Calculations on the (11-20) surface of YPdAs in P63mc (6.4 Å film) with r2SCAN yield an EA of 3.97 eV.

With PBEsol, we obtain for the LaBiO3 (0001) surface in No. 148 (film thickness 9.9 Å) an EA of 0.88 eV.

With HSE06, we obtain for the scandium(III) telluride (010) surface in No. 15 (film thickness 18.3 Å) an EA of 4.30 eV.

With r2SCAN, we obtain for the SrBiBS4 (001) surface in No. 12 (film thickness 14.6 Å) an EA of 3.80 eV.